DFT results

formula	space group	system	theory	long-wave refractive index by independent particles	long-wave birefringence by independent particles	experiment
LuAG (Lu₃Al₅O₁₂)	-	gap: G0W0, wavelength: 193, thickness: 500	r2SCAN with independent particles and G0W0's gap, at long wavelengths	1.759	0.000	refractive index 1.84 (garnet, single crystal, at 633 nm)
Be₅Te₃Se₂	C2	gap: HSE06, wavelength: 292, thickness: 500	r2SCAN with independent particles and HSE06's gap, at long wavelengths	2.53	0.002	-
In₂V₂O₇	C2/m	gap: HSE06, wavelength: 589, thickness: 500	r2SCAN+U with independent particles and HSE06's gap, at long wavelengths	2.275	0.741	-
spinel MgSc₂Se₄	-	gap: HSE06, wavelength: 589, thickness: 500	r2SCAN with independent particles and HSE06's gap, at long wavelengths	2.54	0.000	-
Na5AsSe4Br2	Amm2	gap: G0W0, wavelength: 589, thickness: 500	r2SCAN with independent particles and G0W0's gap, at long wavelengths	1.89	0.048	-
TiGeO₄	Cmmm	gap: own, wavelength: 589, thickness: 500	r2SCAN with independent particles and r2SCANh's gap, at long wavelengths	2.22	0.161	-
NdGaO3	Pnma	gap: HSE06, wavelength: 589, thickness: 500	r2SCAN with independent particles and HSE06's gap, at long wavelengths	2.03	0.033	-
Ag3SbO4	P4122	gap: HSE06, wavelength: 589, thickness: 500	r2SCAN with independent particles and HSE06's gap, at long wavelengths	2.29	0.012	-